Computed values

We ran GGA-PBEsol on L12 CuPd3 and found that its lowest zone-centre optic mode frequency (negative when imaginary) is 154.9 cm^-1, its total EPC strength λ is 0.265 and its electron mean free path (EMFP) at 300 K is 17.21 nm. When tetragonal HfZr2SnO8 (hafnium zirconium tin oxide) in P-42m, tetragonal is calculated with HSE (remark: doubtful), the hole effective mass (harmonic mean over directions) is 1.905 m_e.